compound & system & theory & remark & result \\
\hline
rutile TiO$_{2}$ supercell (8 formula units) containing 1 oxygen vacancy and 2 Al substituting for Ti & most energetically favorable configuration examined, (001) film with 0% biaxial misfit strain, symmetry Cm & GGA-PBEsol & not checked against measurements & energy of the strained cell relative to the stress-free cell 0.0 meV per formula unit; average in-plane normal stress (positive in tension) 0.0 GPa \\
TiO$_{2}$ (rutile phase, 8-f.u. supercell, 1 Ti replaced with Hf) & epitaxial (110) film fully strained on IrO$_{2}$, monoclinic Cm phase & DFT-LDA & not checked against measurements; functionals give different space groups; for one orientation of the dopants & energy of the strained cell relative to the stress-free cell 132.4 meV per formula unit; average in-plane normal stress (positive in tension) 4.2 GPa; in-plane strain imposed via the basal lattice parameter (positive = tensile) -3.20 %; strain applied to the film plane via the c lattice parameter (tension positive) 6.23 % \\
anatase (TiO$_{2}$)_8 containing 1 substitutional Hf at Ti positions & (001) film, +2% epitaxial strain, P2 structure & r²SCAN+rVV10 & not checked against measurements & energy of the strained cell relative to the stress-free cell 25.6 meV per formula unit; average in-plane normal stress (positive in tension) 5.6 GPa \\
rock-salt MgO & (111) film at -2% biaxial strain, space group R-3m & DFT-LDA & not checked against measurements & energy of the strained cell relative to the stress-free cell 20.0 meV per formula unit; average in-plane normal stress (positive in tension) -9.2 GPa \\
perovskite cell of 4 SrTiO$_{3}$ units with 1 of its strontium atoms replaced by barium & (111)-oriented film under +2% biaxial strain, space group Pm & r²SCAN+rVV10 & not checked against measurements; for one orientation of the dopants & energy of the strained cell relative to the stress-free cell 47.9 meV per formula unit; average in-plane normal stress (positive in tension) 6.1 GPa \\
perovskite phase of SrTiO$_{3}$ & (110) film, +2% epitaxial strain, Cc phase & GGA-PBEsol & not checked against measurements & energy of the strained cell relative to the stress-free cell 41.2 meV per formula unit; average in-plane normal stress (positive in tension) 5.4 GPa \\
RP-phase Ca$_{2}$HfO$_{4}$ & film orientation: (001), biaxial strain: +2%, space group: Pbca & r²SCAN+rVV10 & not checked against measurements & energy of the strained cell relative to the stress-free cell 65.8 meV per formula unit; average in-plane normal stress (positive in tension) 4.8 GPa \\
perovskite phase of GdScO$_{3}$ & film orientation: (001), biaxial strain: -1%, SG: P21/m & DFT-LDA & not checked against measurements & energy of the strained cell relative to the stress-free cell 12.0 meV per formula unit; average in-plane normal stress (positive in tension) -3.2 GPa \\
rutile TiO2 with 1 Al for Ti and 1 F for O in 8 formula units & lowest arrangement found, (110) film clamped to the lattice of SnO2, space group P1 & DFT-LDA & not checked against measurements & energy of the strained cell relative to the stress-free cell 346.0 meV per formula unit; average in-plane normal stress (positive in tension) 19.0 GPa; in-plane strain imposed via the basal lattice parameter (positive = tensile) 4.13 %; strain applied to the film plane via the c lattice parameter (tension positive) 9.52 % \\
rutile TiO$_{2}$ supercell (8 formula units) containing 1 oxygen vacancy and 2 Al substituting for Ti & most energetically favorable configuration examined, (101) film epitaxially constrained to the MoO$_{2}$ lattice, symmetry P1 & DFT-LDA & not checked against measurements & energy of the strained cell relative to the stress-free cell 136.9 meV per formula unit; average in-plane normal stress (positive in tension) 12.7 GPa; in-plane strain imposed via the basal lattice parameter (positive = tensile) 6.89 %; strain applied to the film plane via the c lattice parameter (tension positive) -5.78 % \\
perovskite phase of SrSnO$_{3}$ & orthorhombic Pnma film, (001) epitaxy, isotropic in-plane strain +1% & DFT-LDA & not checked against measurements & energy of the strained cell relative to the stress-free cell 10.7 meV per formula unit; average in-plane normal stress (positive in tension) 2.7 GPa \\
rutile TiO2 with 1 Al for Ti and 1 F for O in 8 formula units & lowest arrangement found, (001) film at 0% biaxial strain, space group Cm & DFT-LDA & not checked against measurements & energy of the strained cell relative to the stress-free cell 0.0 meV per formula unit; average in-plane normal stress (positive in tension) 0.0 GPa \\
rock-salt MgO with 2 Be for Mg in 16 formula units & one quasi-random cell, (111) film at +2% biaxial strain, space group P1 & DFT-LDA & not checked against measurements & energy of the strained cell relative to the stress-free cell 15.2 meV per formula unit; average in-plane normal stress (positive in tension) 6.6 GPa \\
RP-phase Sr$_{4}$Ti$_{3}$O$_{10}$ & (001) film at -2% biaxial strain, space group Cmce & DFT-LDA & not checked against measurements & energy of the strained cell relative to the stress-free cell 168.8 meV per formula unit; average in-plane normal stress (positive in tension) -6.5 GPa \\
perovskite cell of 4 SrTiO$_{3}$ units with 1 of its titanium atoms replaced by hafnium & (110) film, -2% epitaxial strain, P1 structure & r²SCAN+rVV10 & not checked against measurements; for one orientation of the dopants & energy of the strained cell relative to the stress-free cell 63.8 meV per formula unit; average in-plane normal stress (positive in tension) -7.3 GPa \\
TiO$_{2}$ (rutile phase, 8-f.u. supercell, 1 Ti replaced with Ge) & film orientation: (001), biaxial strain: -2%, SG: C2/m & r²SCAN+rVV10 & not checked against measurements & energy of the strained cell relative to the stress-free cell 30.1 meV per formula unit; average in-plane normal stress (positive in tension) -8.3 GPa \\